{"formula": "amorphous HfO2 with 6.7 OH per nm², carrying the product of Mo(CO)6 → Mo(CO)5* + CO", "case": "reaction Mo(CO)5* + H2 → Mo(CO)4(H2)* + CO, 1.19 nm² cell, gas at 10 Pa", "xc": "transition-state theory on HSE06-D3(BJ)//r2SCAN+rVV10", "remark": "not checked against measurements; one patch of a glass that a learned potential made; the ligand could probably leave far faster unaided", "log10 of the net rate per site in s⁻¹, ignoring competing reactions (150 °C)": -6.2, "log10 of the net rate per site in s⁻¹, ignoring competing reactions (250 °C)": -3.8, "log10 of the net rate per site in s⁻¹, ignoring competing reactions (350 °C)": -2.2, "log10 of the net rate per site in s⁻¹, ignoring competing reactions (450 °C)": -1.0}